Simulation summary

| Compound | Case | Theory | Remark | Result |
|---|---|---|---|---|
| glassy MgAl2O4 | reaction Al-O + H2O → Al-OH + H-O of one molecule with one Al-O bond, product side, one reacting bond of 1.83 Å picked for a low-energy TS, attacked Al centre bearing 4 O, departing O bearing 3 Al at 112° and 131° to the reacting bond | r2SCAN+rVV10 | a learned potential made the glass; other bonds change too | distance of the departing oxygen atom from the attacked aluminum atom 3.13 Å; interatomic distance from the attacked Al center to the O of the reacting molecule 1.98 Å; O–H distance (O from the molecule, H the transferred atom) 1.47 Å; distance d(O–H) between the leaving and transferred atoms 1.00 Å |
| glassy Al2O3 | reaction Al-O + H2 → Al-H + H-O of one molecule with one Al-O bond, reactant complex, one representative bond of original length 1.79 Å between the attacked Al (bound to 5 O) and the leaving O (bound to 3 Al, at 121° and 129° to the bond) | r2SCAN+rVV10 | a learned potential made the glass | distance of the departing oxygen atom from the attacked aluminum atom 1.81 Å; Al–H distance (attacked atom to the molecule's attacking atom) 2.73 Å; distance between the molecule's attacking and transferred hydrogen atoms 0.75 Å; distance d(O–H) between the leaving and transferred atoms 2.07 Å |
| glassy Al2SiO5 | reaction Al-O + HF → Al-F + H-O of one molecule with one Al-O bond, for one 1.8 Å Al–O linkage taken as typical, its attacked Al starting with 4 bonds to O and its outgoing O with 3 to Al at 123° and 127° to the linkage, once the molecule has reacted | r2SCAN+rVV10 | a learned potential made the glass; other bonds change too; the molecule falls apart with no barrier; the attacked bond doesn't fully break | distance of the departing oxygen atom from the attacked aluminum atom 2.00 Å; interatomic distance from the attacked Al center to the F of the reacting molecule 1.87 Å; F–H distance (F from the molecule, H the transferred atom) 2.40 Å; distance d(O–H) between the leaving and transferred atoms 1.01 Å |